r²SCAN+D3(BJ)-ATM predicts that rhombohedral antimony (R-3m) (remark: doubtful: the k-mesh, or the interpolation on it, may be too coarse) has a density of states within about 0.2 eV of the Fermi level of 0.052 states/eV per atom.
r2SCAN predicts that IrAu3 (Pm-3m) (remark: doubtful) has a density of states within about 0.2 eV of the Fermi level of 0.817 states/eV per atom.
PBEsol predicts that ScGa2 (Cmcm) has a density of states within about 0.2 eV of the Fermi level of 0.550 states/eV per atom.
rMS-RPBEl gives CoNiSi2 (P4mm) (on the lattice of PtNiSi2) a density of states within about 0.2 eV of the Fermi level of 0.545 states/eV per atom, a mean Fermi velocity of 2.301 10⁵ m/s, a spin polarisation near the Fermi level of -59.86 % and a largest spin moment on one atom of 0.859 μB.
r2SCAN gives NbNiCu (I4mm) a density of states within about 0.2 eV of the Fermi level of 0.454 states/eV per atom and a mean Fermi velocity of 2.210 10⁵ m/s.
LDA gives MgCuPdAu (Pmmm) a density of states within about 0.2 eV of the Fermi level of 0.197 states/eV per atom and a mean Fermi velocity of 8.176 10⁵ m/s.
r²SCAN+D3(BJ)+SOC gives Ta3Zr5 (P4/mmm) (fixed Ta3Nb5 cell) a density of states within about 0.2 eV of the Fermi level of 1.448 states/eV per atom.
r2SCAN predicts that CuAg4In3 (P-6m2) (fixed AuAg4In3 cell) (remark: doubtful) has a density of states within about 0.2 eV of the Fermi level of 0.376 states/eV per atom.
LDA gives ZnZr2Ti (P4/mmm) (remark: doubtful: it relaxed to a cell whose proportions differ from the given one's by over 8%) a density of states within about 0.2 eV of the Fermi level of 1.007 states/eV per atom and a mean Fermi velocity of 2.851 10⁵ m/s.
PBEsol predicts that AlIn3S4 (Pm-3m) (remark: doubtful) has a density of states within about 0.2 eV of the Fermi level of 0.460 states/eV per atom.
PBEsol predicts that GdPd2In (Fm-3m) (+2% biaxial (001) strain at constant perpendicular cell length) has a density of states within about 0.2 eV of the Fermi level of 0.581 states/eV per atom, a mean Fermi velocity of 6.120 10⁵ m/s, a spin polarisation near the Fermi level of -1.98 %, a largest spin moment on one atom of 7.000 μB, an energy relative to the unstrained cell of 11.01 meV/atom and a mean in-plane stress, positive in tension of 4.415 GPa.
AM05 predicts that KAg2Sb (Fm-3m) has a density of states within about 0.2 eV of the Fermi level of 0.155 states/eV per atom, a mean Fermi velocity of 6.764 10⁵ m/s, a shear modulus (Hill average) of 9.74 GPa, a Young's modulus (Hill average) of 27.26 GPa, an elastic constant C11 of 57.47 GPa and an elastic constant C12 of 38.99 GPa.
HISS gives NiAs-type RhBi (P6_3/mmc) a density of states within about 0.2 eV of the Fermi level of 0.384 states/eV per atom and a mean Fermi velocity of 9.737 10⁵ m/s.
BEEF-vdW predicts that Ba2N2Cl (C2/c) has a density of states within about 0.2 eV of the Fermi level of 0.502 states/eV per atom.
PBEsol+SOC gives ZrTiFeAl3 (R3m) a density of states within about 0.2 eV of the Fermi level of 1.071 states/eV per atom, a largest spin moment on one atom of 1.705 μB and a largest orbital moment on one atom, in size of 0.061 μB.
r2SCAN gives TaRh3 (P6_3/mmc) (fixed WRh3 cell) a density of states within about 0.2 eV of the Fermi level of 0.625 states/eV per atom.
optB88-vdW gives In2AsAlSb4 (Pm) a density of states within about 0.2 eV of the Fermi level of 0.081 states/eV per atom.
AM05 predicts that Mo4WRu3 (P4/mmm) has a density of states within about 0.2 eV of the Fermi level of 1.250 states/eV per atom.
LAK predicts that TaPt (P4/nmm) has a density of states within about 0.2 eV of the Fermi level of 0.391 states/eV per atom and a mean Fermi velocity of 6.381 10⁵ m/s.
SCAN+rVV10 predicts that Ir4Cu3 (R3) (at a pressure of 5 GPa) has a density of states within about 0.2 eV of the Fermi level of 0.876 states/eV per atom.
HSE06 predicts that TaHfWMo (F-43m) (fixed TaNbWMo cell) has a density of states within about 0.2 eV of the Fermi level of 0.894 states/eV per atom and a mean Fermi velocity of 6.920 10⁵ m/s.
HSE06 gives Ti2AgPdGa2 (P-6m2) a density of states within about 0.2 eV of the Fermi level of 0.542 states/eV per atom.
rev-vdW-DF2 gives B2 rhodium aluminide (Pm-3m) ((110) biaxial strain, ε = -3%) a density of states within about 0.2 eV of the Fermi level of 0.322 states/eV per atom, a mean Fermi velocity of 5.000 10⁵ m/s, an energy relative to the unstrained cell of 31.35 meV/atom and a mean in-plane stress, positive in tension of -13.30 GPa.
PBEsol predicts that CrRh (Pmma) (at 4 GPa) has a density of states within about 0.2 eV of the Fermi level of 0.974 states/eV per atom and a mean Fermi velocity of 3.588 10⁵ m/s.
r²SCAN+SOC gives PtIr (Pmmn) a density of states within about 0.2 eV of the Fermi level of 1.087 states/eV per atom and a mean Fermi velocity of 3.752 10⁵ m/s.
HSE06 predicts that Sc4AuAg3 (P4/mmm) has a density of states within about 0.2 eV of the Fermi level of 0.564 states/eV per atom.
optB88-vdW gives YScZn6 (P4/mmm) a density of states within about 0.2 eV of the Fermi level of 0.328 states/eV per atom.
N12 predicts that V2O (P-3m1) has a density of states within about 0.2 eV of the Fermi level of 0.726 states/eV per atom and a mean Fermi velocity of 2.431 10⁵ m/s.
HSE12 gives cobalt (Pm-3n) a density of states within about 0.2 eV of the Fermi level of 0.312 states/eV per atom, a spin polarisation near the Fermi level of -37.18 % and a largest spin moment on one atom of 2.257 μB. Experiment gives Co (phase not stated) an ordered moment of 1.71 μB (for Co, spin moment, 3d plus 4s, neutron diffraction).
LDA predicts that ordered AlAs0.4Sb0.6 (R-3m) has a density of states within about 0.2 eV of the Fermi level of 0.413 states/eV per atom.
LAK gives ScZr3O (Pm-3m) a density of states within about 0.2 eV of the Fermi level of 0.996 states/eV per atom.
r2SCAN predicts that ZnCu2 (Fd-3m) has a density of states within about 0.2 eV of the Fermi level of 0.367 states/eV per atom.